Formula, Space group, System, Theory, Remark, Result
defect chalcopyrite HgGa2S4, I-4, +1% uniaxial strain along [001], GGA-PBEsol, -, directional harmonic mean hole mass ⟨1/mh*⟩⁻¹ 0.376 m0; E(ε) − E(0) 0.210 meV atom⁻¹; uniaxial stress (tension positive) 0.344 GPa
ordered Hf0.5Zr0.5GeO4, #82, -, LAK, doubtful, directional harmonic mean hole mass ⟨1/mh*⟩⁻¹ 1.554 m0
GaNiLiCl6, #163, -, GGA-PBEsol, not the ground state; doubtful, directional harmonic mean hole mass ⟨1/mh*⟩⁻¹ 2.558 m0
lithium metaaluminate (LiAlO2), #92, biaxially strained by -1.6% in the (001) plane, r²SCAN, -, directional harmonic mean hole mass ⟨1/mh*⟩⁻¹ 2.493 m0